Simulation summary

We ran DFT-PBEsol on interstitial O at the asymmetric 52.2° grain boundary (3 -4 0)/(2 -11 10) (Σ75) in CsCl-type RuAl (site ranked 1 of 127 from the most stable by a learned potential, 0.75 solute atoms per nm²) (remark: not checked against measurements) and found that its segregation energy from its most stable site in bulk RuAl (negative if bound) is -1.89 eV.